Simulation summary

* a Si vacancy with added H near the interface of Si2N2O on Si(001), 3.5 Å into the Si from interface 1: hybrid DFT (HSE06) (remark: one site in one model; a broken-symmetry spin state; not checked against measurements) binding energy ΔEb at EF − EV(Si) = 0 (reference: H interstitial 8.4 Å into the Si, positive for a bound state) 1.82 eV, binding energy EB (reference: H interstitial 8.4 Å into the Si, EF = (EC + EV)/2 in Si, positive means bound) 2.38 eV